First-principles data

H-terminated Si(111) except at the reaction site, reaction SiH3Cl(g) → SiH3* + Cl* (dissociative adsorption) at two neighbouring top atoms (bare Si and bare Si), 1.15 nm² slab cell by HSE06-D3(BJ)//r2SCAN+rVV10 (remark: not checked against measurements) -> adsorption energy before reaction (negative if bound) -0.42 eV, reaction energy (from the separated reactants to the product) -2.77 eV
α-cristobalite SiO2(101) at a hydroxyl coverage of 4.9 nm⁻² (one OH per silanol Si), reaction O-H* + SiH3(NMe2) → O-SiH3* + HNMe2 (first ligand exchange), periodic cell with a 1.63 nm² cross section by rev-vdW-DF2//r2SCAN+rVV10 (remark: not checked against measurements) -> adsorption energy before reaction (negative if bound) -0.73 eV, reaction energy (from the separated reactants to the separated products) -0.52 eV, reaction energy (from the separated reactants to the separated products, at the best site found) -0.59 eV, reaction energy (from the separated reactants to the adsorbed products, before desorption) -1.22 eV, desorption energy of the gaseous product 0.70 eV